First-principles data

Task: estimate the ωB97X-D3(BJ) result for gaseous V(OiPr)⁺ (quartet, cation of: isopropoxovanadium).
Answer: vanadium–oxygen distance 1.692 Å

Q: What does ωB97X-D3(BJ) give for gaseous V(OiPr)2⁻ (triplet, anion of: diisopropoxovanadium)?
A: The V–O interatomic distance (central atom to ligand) is 1.808 Å and the O–V–O valence angle is 179 °.

Q: What does ωB97X-D3(BJ) give for gaseous VOF3⁻ (doublet, anion of: trifluorooxovanadium)?
A: The vanadium–oxygen distance is 1.588 Å, the V–F interatomic distance (central atom to ligand) is 1.831 Å, the smallest F–V–F valence angle is 102 °, the largest ∠F–V–F is 108 °, the minimum bond angle θ(F–V–O) is 107 ° and the ∠(F–V–O)_max is 118 °.

Task: estimate the B3LYP-D4/C-PCM result for transition state 3 in the aqueous-phase V–O scission of the V2O5 model cluster VO(OH)2-OVO(OH)2 by H3PO4 (3 further explicit waters, etchant at 1 mol/L, a path on which the metal first binds the new group; at this point: V-O breaks).
Answer: distance between the central V and the leaving O 2.620 Å and magnitude of the imaginary vibrational frequency 38 cm-1

Q: What does ωB97X-D3(BJ) give for gaseous VOBr2⁻ (triplet, anion of: dibromooxovanadium)?
A: The vanadium–oxygen distance is 1.588 Å, the V–Br interatomic distance (central atom to ligand) is 2.458 Å, the Br–V–Br valence angle is 119 ° and the Br–V–O angle is 120 °.